Calculated properties

Compound & Symmetry & Case & Theory & Specific surface energy [J m-2] \\
\hline
TiWGa6 & C2/m & (010) surface, 5.7 Å film & PET-MAD-S 1.6 (machine-learned potential) & 1.55 \\